Calculated properties

AM05 predicts that MoPt2-type Pt2W (pressure: 4 GPa) has a volume of 15 Å³ per atom.
r2SCAN predicts that Ge2LaNbO8 in I-4m2 has a volume of 13 Å³ per atom.
r2SCAN predicts that Br6GeRbSb in P312 (-1% [0001] uniaxial strain) has a volume of 38 Å³ per atom.
r2SCAN+rVV10 gives digallium pentatelluride in Cmc2_1 a volume of 32 Å³ per atom.
MACE-MPA-0 (machine-learned potential) predicts that AsN2Nb4P in P-6m2 has a volume of 14 Å³ per atom.
r2SCAN gives RbScTe2 in R-3m a volume of 34 Å³ per atom.
LDA gives AgCoTe4 in P2/m (pressure: 1 GPa) a volume of 23 Å³ per atom.
HSE06 predicts that IrLiSnZr in F-43m has a volume of 17 Å³ per atom.